Simulation summary

At the HSE06 level, Al_La in C-type La2O3 (Wyckoff position 24d, coordinated by 6 O at an average distance of 2.45 Å) shows a d_min(Al–O), q = +2 of 1.80 Å, an Al off-site displacement, q = +2 of 0.64 Å, a d_min(Al–O), q = 0 of 1.86 Å, an Al off-site displacement, q = 0 of 0.31 Å, a d_min(Al–O), q = -1 of 1.82 Å and an Al off-site displacement, q = -1 of 0.76 Å.
At the HSE06 level, Al_Mo in α-MoO3 (Pnma, no. 62) (remark: this charge state isn't settled) shows a d_min(Al–O), q = -2 of 1.77 Å and an Al off-site displacement, q = -2 of 0.17 Å.